{"formula": "a-InGaZnO (In:Ga:Zn = 2:1:3)", "case": "O atom (bonded to 2 In and 1 Ga; 2.33 Å from the defect) at interstitial H (charge +1; as a hydroxyl; nearest metals Zn at 2.6 Å, Ga at 2.8 Å, In at 2.8 Å, In at 2.8 Å and Ga at 2.9 Å)", "xc": "r²SCAN", "remark": "not checked against measurements; a learned potential made the glass; includes a lasting rearrangement of the glass; without the cell's charged background, about 0.2 eV higher per unit of positive charge; with the core hole its sign may differ", "initial-state O 1s core-level binding energy shift relative to the O average in the defect-free film [eV]": -0.81, "defect-induced initial-state shift in the O 1s binding energy of the same atom [eV]": -0.41}
{"formula": "wurtzite AlN", "sg": "No. 186", "case": "(Hf_Al–V_N) defect complex, net spin 1 μB at charge -1 and 0 μB at charge -2", "xc": "r²SCAN", "remark": "this method missed its lab check", "charge-state transition level (−/2−) referenced to the VBM [eV]": 4.34, "charge-state transition level (−/2−) under the CBM [eV]": 0.57}
{"formula": "CuAu-I ordered InGaAs2", "sg": "P-4m2", "case": "C on As's site next to C on As's site, In and Ga in alternate (001) planes (the real alloy is mostly random), charge +2, C1 symmetry, atom: the other of the defect's two C, with 1 C and 1 Ga as neighbours", "xc": "r²SCAN", "largest principal self-force constant with all other atoms frozen [eV/Å²]": 85.2, "middle eigenvalue of the on-site force-constant matrix with all other atoms held fixed [eV/Å²]": 3.23, "on-site force constant along the softest direction (all other atoms fixed) [eV/Å²]": 2.43}
{"formula": "first TS of the aqueous Hf(OH)3-OHf(OH)3 + HF reaction (Hf-O bond breaking, cluster model of HfO2)", "case": "2 further explicit waters, etchant at 1 mol/L, a path on which the metal first binds the new group; at this point: Hf-F forms and H transfer", "xc": "B3LYP-D4/C-PCM", "Hf–O distance to the leaving group [Å]": 2.140, "magnitude of the imaginary frequency ν‡ [cm⁻¹]": 68, "forming Hf–F bond distance [Å]": 3.214, "angle θ between the incipient bond and the bond to the leaving group (LG) [°]": 71}
{"formula": "Si–N bond cleavage by aqueous H2F3⁻ in the silicon nitride cluster model Si(NHSiH3)(OH)2-NHSiH3", "case": "3 further explicit waters, etchant at 1 mol/L, associative path", "xc": "ωB97M-V/SMD//B3LYP-D4", "remark": "this method missed its lab check", "Gibbs free energy of the reactant complex relative to the separated reactants at 25 °C [kJ mol⁻¹]": 11.9, "ΔG‡(TS1) vs. separated reactants (Si–F formation + H transfer, 25 °C) [kJ mol⁻¹]": 50.4, "Gibbs free energy of the intermediate (adduct) relative to the separated reactants at 25 °C [kJ mol⁻¹]": -13.8, "G_rel(TS2) at 25 °C (Si–N bond rupture, isolated reactants = 0) [kJ mol⁻¹]": -6.2, "relative Gibbs energy of the post-reaction complex (25 °C, separated reactants as zero) [kJ mol⁻¹]": -54.6}
{"formula": "the reaction SiH2I2* → SiHI2* + H* on Si-terminated tetragonal MoSi2(112) precovered with 2.4 (CH3)3CN per nm²", "case": "1.65 nm² cell", "xc": "harmonic transition-state theory on RPBE//rev-vdW-DF2", "remark": "the barrier may be too low, as DFT didn't follow the whole path", "log10 of the reverse rate coefficient in s⁻¹ per surface site at 300 °C, for unit coverages of the reacting species": 6.9, "log10 of the reactive sticking coefficient at 300 °C, neglecting site blocking by the layer": -13.4}
{"formula": "a-InGaZnO (In:Ga:Zn = 2:3:1)", "case": "O atom (bonded to 3 In and 1 Ga; 2.53 Å from the defect) at an O vacancy with one H 5.5 Å away (charge +1; as H on metal; the missing O was bonded to 1 In and 2 Ga; the metals nearest to the vacant site are Ga at 1.8 Å, Ga at 2.1 Å, In at 2.3 Å, Ga at 2.8 Å and Ga at 3.3 Å)", "xc": "LAK on r²SCAN geometries", "remark": "such values missed their lab check; a learned potential made the glass", "¹⁷O quadrupolar coupling constant C_Q [MHz]": 2.60}
{"formula": "amorphous InGaO_x (In/Ga = 1/2)", "case": "Ga atom (bonded to 4 O; to 5 O without the defect; 2.40 Å from the defect) at an O vacancy (charge 0; the missing O was bonded to 1 In and 2 Ga; nearest metals Ga at 1.7 Å, In at 1.8 Å, Ga at 2.4 Å, Ga at 3.4 Å and Ga at 3.4 Å)", "xc": "LAK on r²SCAN geometries", "remark": "such values missed their lab check; a learned potential made the glass; it may ionize in a larger cell; the sign means little, as η is near 1", "gallium-71 quadrupolar coupling C_Q [MHz]": -23.8}